r²SCAN gives ZnS [P63mc] (wurtzite structure, in tension along [10-10], other stresses relaxed) a strain energy (at 1% tensile strain) of 0.6 meV/atom, a strain energy (at 2.5% tensile strain) of 3.8 meV/atom, a strain energy (at 5% tensile strain) of 14.9 meV/atom, a strain energy (at 7.5% tensile strain) of 32.6 meV/atom, a strain energy (at 10% tensile strain) of 56.5 meV/atom and a strain energy (at 12.5% tensile strain) of 85.8 meV/atom.
RPBE predicts that Ag at the Σ11 (113)[1-10] symmetric tilt grain boundary in bcc Mo (one solute atom per 0.99 nm²) (remark: only its sign in r2SCAN was checked against measurements) has a Rice-Wang change in the work of separation per solute atom (negative if embrittling) (solute left where the cleavage finds it) of -0.80 eV.
HSE06 gives an O vacancy with added OH near the interface of nitrided SiO2 on the polar faces of 4H-SiC (0.9 Å into the amorphous SiO2 from interface 1, the Si face, (0001), of 4H-SiC against nitrided SiO2) (remark: one site in one model; a lower structure may be missing; this method missed its lab check) a transition level above valence band of 4H-SiC (+1/-1) of 3.05 eV.
optB88-vdW//rev-vdW-DF2 gives NO adsorbed on a Ru(0001) slab already carrying 3.1 Me-amd per nm² (1.59 nm² cell, Me-amd: N,N'-dimethylacetamidinate) (remark: the same calculation in rev-vdW-DF2 missed its lab check on clean surfaces; the layer rearranges into a higher form than its reference, and a lower one may exist; the clean surface's cell may differ in width) a change in adsorption energy from the clean surface (positive if weaker) of -0.17 eV.
r²SCAN predicts that H_i near the amorphous-SiO₂/β-Ga₂O₃(2̄01) heterointerface (distance to interface 2 = 1.6 Å, in a-SiO₂, CN(O) = 1 at q = +1, CN(Ga) = 1 at q = -1) (remark: one site in one model; shallow levels aren't counted; its depth differs with its charge) has a stable charge with the Fermi level at the VBM of β-Ga2O3 of 1 e and a stable charge with the Fermi level at the CBM of β-Ga2O3 of -1 e.
r²SCAN+rVV10 gives a near-interface Ga dangling bond with three As back-bonds at Al₂O₃/In₀.₅Ga₀.₅As(110) (1.2 Å into the In0.5Ga0.5As from interface 1, the upper (110) face of In0.5Ga0.5As against Al2O3, total charge 0, reaction: Ga• + H2O → Ga-OH + H) (remark: one path at one site in one model; the released atom ends up bonded, not free; a carrier stays in the bands, so the reacting atoms have another charge; not checked against measurements) a forward barrier of 0.29 eV, a reverse barrier of 1.06 eV and a reaction energy (final less initial state) of -0.77 eV.
r²SCAN+rVV10//rev-vdW-DF2 gives adsorbed CN on the silicon-terminated (210) surface of HfSi (indexed with b < c < a) (remark: the same calculation in rev-vdW-DF2 missed its lab check) a formation energy (against CH4(g), NH3(g) and H2(g)) of 2.16 eV.
r²SCAN molecular dynamics predicts that one impact of a neutral 35 eV Ar atom on Si₀.₅Ge₀.₅(100)-2×1 passivated with one chlorine atom per dimer atom (incident normally, aim point 0.1 Å from the uppermost atom, Cl, path passing Cl 2.0 Å above the top at 0.10 Å and Ge at the top at 0.75 Å, slab at 0 K, depth is distance below the host's highest atom, negative above it) (remark: one trajectory, not a mean) has a depth of the projectile (at 53.5 fs) of -3.48 Å, a depth of the projectile (at 75.4 fs) of -3.98 Å, a depth of the projectile (at 99.5 fs) of -4.53 Å and a depth of the projectile (at 123.8 fs) of -5.08 Å.
G0W0@ωB97X-D3(BJ)//ωB97X-D3(BJ) gives gaseous Sn(SH)2 (name: bis(sulfanyl)tin) a binding energy of occupied level 1 (counted from the highest, with levels of like energy grouped) of 9.1 eV.
r²SCAN+rVV10//rev-vdW-DF2 predicts that the reaction Ir(CH2CHCHCH2)(Cp)* → Ir(CH2CHCHCH2)* + (Cp)* on Ir(211) precovered with 7.7 CO per nm² (1.82 nm² cell) (remark: the same calculation in rev-vdW-DF2 missed its lab check on clean surfaces' barriers; the barrier may be too high, as the path starts above the reactants' lowest state; the clean surface was searched harder than the layer; DFT didn't follow the whole path; the clean surface's value is doubtful; it binds differently on the clean surface) has an energy of the transition state less that on the clean surface, both relative to the gas of 3.67 eV.
PBE0-D3(BJ)//ωB97X-D3(BJ) gives the gas-phase ion-pair formation e⁻ + CrCpF → CrCp⁺ + F⁻ + e⁻ (remark: not checked against measurements) a thermochemical threshold energy at 0 K of 8.60 eV.
optB88-vdW//rev-vdW-DF2 predicts that the reaction TiCpCl3* → Ti(cyclo[CCHCHCHCH])Cl3* + H* on Al-terminated Al3Ti(110) precovered with 2.9 CH3CH(CH2)CH3 per nm² (A = 1.4 nm²) (remark: the same calculation in rev-vdW-DF2 missed its lab check on clean surfaces' barriers; the layer rearranges into a higher form than its reference, and a lower one may exist; the search may have missed a lower arrangement of the layer; any barrier to entering the layer is left out) has an energy of the transition state relative to the gas-phase reactant of 0.12 eV.
rev-vdW-DF2//r²SCAN+rVV10 predicts that AlN(0001) with OH on three of every four top Al atoms and H₂O on the fourth, with adsorbed WF₆ (molecular adsorption, coverage 1.00 nm⁻²) (remark: not checked against measurements; the slab has an unscreened polarization field; the surface is metastable, as it has a lower form; a bond of the surface opens) has an adsorption energy (negative if bound) of -1.46 eV.
r²SCAN+rVV10 predicts that monolayer α-In₂Se₃-type Al₂Se₂Te whose planes run Se, Al, Se, Al, Te from the bottom (the polar form is the one with its fourfold metal below, uniform polarization reversal at fixed lattice, at the transition state) (remark: not checked against measurements) has a shortest Al-Se distance (Al with 6 neighbors) of 2.43 Å, a longest Al-Se distance (Al with 6 neighbors) of 3.36 Å, a shortest Al-Te distance (Al with 6 neighbors) of 2.60 Å and a longest Al-Te distance (Al with 6 neighbors) of 2.66 Å.
r²SCAN+rVV10 predicts that a surface Co atom (bonded to 9 Co, and to Cl of the adsorbate; level with the adsorbate-free surface's top heavy atom; one of 6 alike) beside reacted GaCl3 (split into ClGa (on Co) and 2 × Cl (on Co)) on pristine Co(0001) (adsorbate coverage of 1.19 per nm²) (remark: other products may be lower) has a shortest bond length Co-Co of 2.40 Å, a longest bond length Co-Co of 2.52 Å and a bond length Co-Cl (to the adsorbate) of 2.32 Å.
rev-vdW-DF2 gives Al(CH₃)₂Cl₂ on the mixed aluminum/ruthenium-terminated RuAl (110) surface (remark: a bond is so stretched that an adsorbate may be little more than its pieces; some starts fell apart, so it may be short-lived) a shortest bond from adsorbate Al to surface Ru of 2.51 Å, a shortest bond from adsorbate Al to surface Al of 2.71 Å, a shortest bond from adsorbate C to surface Ru of 2.22 Å, a shortest bond from adsorbate H to surface Ru of 1.84 Å, a shortest bond from adsorbate Cl to surface Ru of 2.56 Å and a shortest bond from adsorbate Cl to surface Al of 2.54 Å.